r²SCAN gives MnPd6Zn [P4/mmm] a C11 of 203 GPa, a C12 of 146 GPa, a C13 of 148 GPa, a C33 of 203 GPa, a C44 of 76.5 GPa and a C66 of 71.2 GPa.
r²SCAN gives CoRuSc6 [I4/mmm] a C11 of 122 GPa, a C12 of 64.2 GPa, a C13 of 52.6 GPa, a C33 of 92.5 GPa, a C44 of 45.4 GPa and a C66 of 55.1 GPa.